{"formula": "InAs model cluster In(OH)2(H2O)-AsH2 at the third transition state of its indium–arsenic bond cleavage by HF in aqueous medium", "case": "3 further explicit waters, etchant at 1 mol/L, a path on which the metal first binds the new group; at this point: In-As breaks", "xc": "ωB97M-V/SMD//B3LYP-D4", "Wiberg bond order (WBO) of the indium–arsenic bond to the leaving group": 0.10}
{"formula": "the first transition state in the aqueous oxidation of the In-As bond of In(OH)2(H2O)-AsH2 (a cluster model of InAs) by H2O2", "case": "4 further explicit waters, etchant at 1 mol/L, multistep oxidation; at this point: As-O forms, O-O breaks and 2 H transfers", "xc": "ωB97M-V/SMD//B3LYP-D4", "remark": "probably too high, as this functional overestimates saddles with a long O-O bond", "Wiberg bond order (WBO) of the indium–arsenic bond to the leaving group": 0.83, "partial charge on the central In from IAO population analysis [e]": 1.34, "IAO partial charge of the leaving arsenic atom [e]": 0.00}